Calculated properties

2H-WS₂, complex of hydrogen at an interstitial site and hydrogen at an interstitial site (Hᵢ–Hᵢ), 2H polytype, at the measured lattice, charge 0, C2h symmetry, local vibrational mode: the highest of 5, mainly a stretch of H-H / DFT-r2SCAN / share of the mode's kinetic energy (on one of the defect's two H): 0.50 / share of the mode's kinetic energy (on the other of the defect's two H): 0.50 / angle of the motion from the c axis (for the other of the defect's two H): 85 degrees
bare TiN(100), reaction [C2F3O2]* + Ru(tmm)(CO)3 → [C2F3O2]Ru(tmm)(CO)2* + CO (Ru(tmm)(CO)3 = tricarbonyl(trimethylenemethane)ruthenium) at a full inhibitor layer of CF3COOH (bound by CF3COOH → C2O2F3* + ½ H2; 5.6 per nm²), 1.78 nm² cell / r2SCAN+rVV10 (remark: not checked against measurements; from a constrained structure, not a true saddle) / transition-state energy (relative to the separated reactants): 7.44 eV
aqueous cleavage of the Sn-O bond of Sn(OH)3-OGa(OH)2(H2O) (a cluster model of an oxide of In, Ga, Zn or Sn, such as IGZO or ITO) by HCl, 3 further explicit waters, etchant at 1 mol/L, its parts already together, a path on which the metal first binds the new group / ωB97M-V/SMD//B3LYP-D4 (remark: this method missed its lab check; includes the metal's uptake of water; the metal may hold too few waters; forms with a further bridge, which can be much lower, were left out) / Gibbs energy of the reactant complex relative to the separated reactants (25 °C): -87.2 kJ/mol / Gibbs energy of the first transition state relative to the separated reactants (Sn-Cl forms, 25 °C): -49.6 kJ/mol / Gibbs energy of the first intermediate relative to the separated reactants (with the bond whole and a new group other than water on the metal, 25 °C): -76.5 kJ/mol / Gibbs energy of the second transition state relative to the separated reactants (2 H transfers, 25 °C): -64.0 kJ/mol / Gibbs energy of the second intermediate relative to the separated reactants (with the bond whole and a new group other than water on the metal, 25 °C): -107.9 kJ/mol / Gibbs energy of the third transition state relative to the separated reactants (Sn-O breaks, 25 °C): -56.1 kJ/mol
dissociation step Mo(NH₃)Br₂(ad) → MoBr₂(ad) + NH₃(ad) on β-Mo₂N(001) with mixed Mo/N termination / optB88-vdW//rev-vdW-DF2 (remark: this method puts whole depositions too far uphill; the program warned about an electronic state) / reaction energy (each species adsorbed separately): -0.02 eV
fcc Ir asymmetric tilt GB (Σ = 5, boundary planes (430) and (100), tilt axis [001]) / DFT-r2SCAN / radius of the largest interstitial hole, to the nearest nucleus: 2.22 Å
2H-MoSe₂ (P6₃/mmc, no. 194), fluorine at the selenium position (FSe) / DD-RSH-CAM (remark: this method missed its lab check on levels) / zero phonon line (electron capture at charge +1): 0.83 eV / relaxation energy (electron capture at charge +1): 0.34 eV / mean phonon energy (electron capture at charge +1): 14 meV / lower bound on the Huang Rhys factor (electron capture at charge +1): 24.8 / classical barrier to nonradiative capture (electron capture at charge +1): 0.18 eV / emission peak if radiative (electron capture at charge +1): 0.50 eV
reaction Me-amd* → CH3NC(CH2)NCH3* + H* on Si-terminated CoSi2(111), Me-amd: N,N'-dimethylacetamidinate / rev-vdW-DF2 (remark: not checked against measurements) / reaction energy (each species adsorbed separately): 0.24 eV
gas-phase reaction between InCl₃ and SiH₃ yielding InCl₂ and SiH₃Cl by abstraction / transition-state theory with Eckart tunneling on ωB97M-V//ωB97X-D3(BJ) (remark: overstated, as the saddle lies below the reactants) / log10 of the rate constant in cm³ molecule⁻¹ s⁻¹ (100 °C, high-pressure limit): -9.6 / log10 of the rate constant in cm³ molecule⁻¹ s⁻¹ (200 °C, high-pressure limit): -10.2 / log10 of the rate constant in cm³ molecule⁻¹ s⁻¹ (300 °C, high-pressure limit): -10.6 / log10 of the rate constant in cm³ molecule⁻¹ s⁻¹ (400 °C, high-pressure limit): -10.9
dissociative electron attachment to gas-phase GeF₂(NH₂)₂ yielding GeF(NH₂)₂⁻ + F / ωB97M-V//ωB97X-D3(BJ) (remark: not checked against measurements) / thermochemical threshold energy at 0 K: 3.35 eV
a shorted capacitor of wurtzite GaN (0001) between Cr(110) electrodes, 8 cation planes thick, bcc Cr strained to fit the film, single domain / PBEsol on r2SCAN+rVV10 geometries (remark: the same calculation in HSE06 missed its lab check; an interface reacted; sensitive to spin; carriers spilled into the film in r2SCAN+rVV10, so barriers and fields reflect a pinned band edge, not the interface; in GaN, electron barriers came out too high and hole barriers too low) / electron barrier (interface that the polarization points away from): -0.27 eV / electron barrier (interface that the polarization points toward): 1.14 eV / hole barrier (interface that the polarization points away from): 2.16 eV / hole barrier (interface that the polarization points toward): 0.74 eV
wurtzite AlN with La on 8.33% of the cation sites, with the dopants filling whole columns along c, stress-free, Al44La4N48 cell / DFT-r2SCAN (remark: the same calculation in r2SCAN+rVV10 missed its lab check) / optical permittivity perpendicular to c: 4.66 / optical permittivity along c: 4.73
reaction cyclo[CH₂CH₂CH₂CH₂CH₂CH₂]* → cyclo[CH₂CH₂CH₂CH₂CH₂CH]* + H* on Al-terminated RuAl(100) / harmonic transition-state theory on RPBE//rev-vdW-DF2 / log10 of the backward rate constant in s⁻¹ (300 °C, per site at unit coverages): 0.4 / log10 of the reaction probability per collision from the gas (300 °C): -18.0
clean (111)-oriented platinum surface, one impact of a neutral 4 eV Xe atom, incident at 45° from the normal, on a line that passes 0.94 Å from Pt at the top and 1.90 Å from Pt at the top, slab at 0 K, depths below the host's highest atom, negative above it / r2SCAN molecular dynamics (remark: one trajectory, not a mean) / distance from the projectile to its nearest atom (at 1.3 fs): 4.47 Å / distance from the projectile to its nearest atom (at 27.2 fs): 3.91 Å / distance from the projectile to its nearest atom (at 53.6 fs): 3.36 Å / distance from the projectile to its nearest atom (at 80.1 fs): 2.86 Å / distance from the projectile to its nearest atom (at 107.3 fs): 2.46 Å / distance from the projectile to its nearest atom (at 125.1 fs): 2.37 Å
N1 W2 (I4₁/amd, no. 141), vacancy-mediated migration of tantalum, on W's site, paired with a vacancy of W / RPBE on r2SCAN geometries (remark: not checked against measurements; may be off by 1 eV or more, as the host rearranges round the W vacancy; the host's order may not be its lowest; a lower path may be missing; activation energies built on it missed their lab check) / migration barrier (along [100]): 5.52 eV / upper bound on the migration barrier (in all three dimensions): 6.23 eV / top of the highest hop in which the guest moves (above the lowest guest-vacancy pair): 5.25 eV
the reaction C2H2* → 2 CH* on Si-terminated NbSi2(10-12) / r2SCAN+rVV10//rev-vdW-DF2 (remark: not checked against measurements) / reaction energy (each species adsorbed separately): -0.37 eV
the gas-phase dissociative electron attachment e⁻ + WBr2 → WBr⁻ + Br / B2GP-PLYP-D3(BJ)//ωB97X-D3(BJ) (remark: not checked against measurements; includes a large, rough spin-orbit shift; a ground state's spin is unsure) / thermochemical threshold energy at 0 K: 2.41 eV
amorphous form of InGaZnO₄, O atom (of a hydroxyl; neighbours Zn at 2.02 Å (which has 5 O), Zn at 2.08 Å (4 O), In at 2.39 Å (6 O); H at 0.979 Å; 0.98 Å from the defect) at interstitial H (charge +1; as a hydroxyl; nearest metals Zn at 2.4 Å, Zn at 2.5 Å, Zn at 2.5 Å, In at 2.7 Å and Ga at 2.9 Å) / LAK ΔSCF on r2SCAN geometries (remark: a learned potential made the glass; without the cell's charged background, about 0.2 eV higher per unit of positive charge) / core-level O 1s binding-energy shift (relative to its element's mean in the defect-free film): 1.25 eV
O interstitial in an Mo(110)/amorphous Al₂O₃/Mo(110) stack, 8.8 Å from the electrode's outer plane at interface 1, in the amorphous Al2O3, 8.9×10¹³ per cm² / DFT-r2SCAN (remark: one site in one model; includes another atom's leaving its site) / charge state at the electrode's Fermi level: -2 e / number of Bader electrons that the electrode gains from the defect: -0.73 / Bader charge of the O atom: -1.73 e / length of the O atom's shortest bond, to Al: 1.74 Å
bare C54-TiSi₂(001) slab, reaction Hf(NMe2)4 → Hf(NMe2)3* + NMe2* (Hf(NMe2)4 = tetrakis(dimethylamido)hafnium) at a full inhibitor layer of pyridine (bound by pyridine → C5H4N* + H*; 3.8 per nm²), less one molecule per cell,, 1.57 nm² cell, gas at 10 Pa / transition-state theory on r2SCAN+rVV10 (remark: not checked against measurements; an unconfirmed saddle; the inhibitors move aside, over an unknown barrier; the slab has a lower form; with estimated vibrations) / log10 of the prefactor of the reaction from the adsorbed state in s⁻¹ (250 °C): 8.1 / log10 of the rate constant of the reaction from the adsorbed state in s⁻¹ (250 °C): -19.9
4L-MoS₂ in the AbA-BcB-AbA-BcB configuration, sites lettered from the bottom, anions in capitals, in an applied vertical field D/ε0, positive upward, atoms held fixed, steps are vacuum above minus below, without the applied field's own drop / r2SCAN+rVV10 (remark: not checked against measurements) / electrostatic potential step at -2 V/nm: -4167.5 mV / electrostatic potential step at -1 V/nm: -2111.2 mV / electrostatic potential step at -0.4 V/nm: -876.9 mV / electrostatic potential step at 0 V/nm: -54.4 mV / electrostatic potential step at 0.4 V/nm: 768.2 mV / electrostatic potential step at 1 V/nm: 2001.7 mV
gas-phase dissociative ionization e⁻ + SiF3(SMe) → SiF2(SMe) + F⁺ + 2 e⁻ / PBE0-D3(BJ)//ωB97X-D3(BJ) (remark: not checked against measurements) / thermochemical threshold energy at 0 K: 24.01 eV
polar orthorhombic (Pca21) HfO2 with Be on 6.25% of the cation sites and compensating vacancies on 3.12% of the O sites, stress-free, one quasi-random Hf30Be2O62 cell, single domain, axis 1 the long one and 3 along the polarization as counted from fluorite / DFT-HSE06 (remark: not checked against measurements) / elastic constant C44: 82 GPa / elastic constant C55: 65 GPa / elastic constant C66: 101 GPa
decomposition of surface-bound CCO to surface-bound C2 and oxygen adatom on Cu(111) / r2SCAN+rVV10//rev-vdW-DF2 (remark: not checked against measurements) / reaction energy (each species adsorbed separately): 1.17 eV
splitting of chemisorbed MoO(OH) into adsorbed MoO₂ and a hydrogen adatom on Si-terminated Mo₅Si₃(110) / harmonic transition-state theory on rev-vdW-DF2 (remark: this method missed its lab check on barriers) / log10 of the forward rate constant in s⁻¹ (200 °C): 3.5 / log10 of the forward rate constant in s⁻¹ (300 °C): 5.1 / log10 of the forward rate constant in s⁻¹ (400 °C): 6.2 / log10 of the backward rate constant in s⁻¹ (300 °C, per site at unit coverages): 2.1
amorphous Ga-Zn-O with Ga:Zn = 1:1, Zn atom (neighbours O at 1.91, 1.93, 1.96 and 2.00 Å; nearest metal Ga at 3.10 Å; 7.06 Å from the defect) at an O vacancy holding one H (charge 0; as H on metal; the missing O was bonded to 1 Ga and 3 Zn; nearest metals Zn at 1.7 Å, Zn at 2.0 Å, Ga at 2.2 Å, Zn at 2.3 Å and Ga at 3.3 Å) / DFT-r2SCAN (remark: a learned potential made the glass; this form is never the stable one in HSE06) / net s spin on the atom (in its PAW sphere): 0.002 electrons / net p spin on the atom (in its PAW sphere): 0.001 electrons / net d spin on the atom (in its PAW sphere): 0.002 electrons
gaseous tert-butylhydrazine (tBuNHNH2), C atom (bonded to N and 3 C), isolated molecule / r2SCAN ΔSCF on r2SCAN+rVV10 geometries / core-level C 1s binding energy (from the vacuum level, calibrated to one measured line): 291.23 eV / core-level C 1s binding-energy shift (relative to C bonded to 4 H in gaseous CH4): 0.39 eV / initial-state part of the C 1s shift (relative to C bonded to 4 H in gaseous CH4): 1.45 eV / final-state (screening) part of the C 1s shift (relative to C bonded to 4 H in gaseous CH4): -1.06 eV
Ge, oxygen substitutional (OGe), net spin 0 μB at charge 0 and 1 μB at charge -1 / DFT-r2SCAN (remark: it has rearranged away from the named sites; depends on the cell's size; such energies were too low in their lab check) / vertical emission energy if radiative (electron capture at charge 0): 0.22 eV / vertical photoionization energy (electron release from charge -1): 0.36 eV / vertical emission energy if radiative (hole capture at charge -1): 0.09 eV / vertical photoionization energy (hole release from charge 0): 0.22 eV
polar o-HfO₂ with 6.25% of the cations replaced by Eu and 1.56% of the O sites left vacant as compensation, stress-free, one quasi-random Hf30Eu2O63 cell / r2SCAN+rVV10 (remark: not checked against measurements) / mean optical permittivity: 4.69
one silicon atom incorporated at the zirconium lattice site 1.1 Å below the ZrSi₂ (021) surface terminated by silicon, axes c < a < b / RPBE on rescaled rev-vdW-DF2 geometries (remark: the same calculation in rev-vdW-DF2 missed its lab check on pure metals) / substitution energy (Si taken from solid Si, Zr returned to solid Zr): 3.29 eV
HfO2 (Pca21), interstitial P / r2SCAN with HSE06 band edges (remark: a lower state may be missing; the host's gap may be too narrow) / transition level above valence band (+3/+1): 3.44 eV / transition level below conduction band (+3/+1): 2.64 eV / transition level above valence band (+1/-1): 3.73 eV / transition level below conduction band (+1/-1): 2.35 eV / transition level above valence band (-1/-3): 4.22 eV / transition level below conduction band (-1/-3): 1.87 eV
isolated neutral He–Ru atom pair, lowest electronic state found / scalar-relativistic r2SCAN / highest occupied orbital energy (0.3 Å apart): -4.78 eV / highest occupied orbital energy (0.35 Å apart): -4.75 eV / highest occupied orbital energy (0.4 Å apart): -4.42 eV / highest occupied orbital energy (0.45 Å apart): -4.19 eV / highest occupied orbital energy (0.5 Å apart): -4.03 eV / highest occupied orbital energy (0.6 Å apart): -3.83 eV
Zr:HfO₂, tetragonal P42/nmc, 25% cation-site substitution, dopants ordered into adjacent cation planes in turn perpendicular to the polar-phase b axis, stress-free, Hf24Zr8O64 cell / DFT-PBEsol (remark: the same calculation in r2SCAN+rVV10 missed its lab check) / energy relative to the polar Pca21 phase: 63.0 meV per formula unit